At the r²SCAN+rVV10 level, rhombohedral K2Cu3S2Br (R-3m) shows a calculated Eg of 1.62 eV.
At the r2SCAN level, cubic Li4MgZn12Ga12 (I-43m) shows a net magnetic moment μ of 0.00 μB per atom.
According to r2SCAN, orthorhombic Ca2Ru2O7 (Ima2) has a largest atomic magnetic moment of 1.49 μB and a magnetic polarization J of 0.00 T.
According to r²SCANh, rhombohedral TiO2 (R3) has a net magnetic moment μ of 0.00 μB per atom.